r²SCAN gives the strontium ruthenium oxide Sr2Ru3O10 in P-1, no. 2 a formation energy from the elements of -1.64 eV/atom.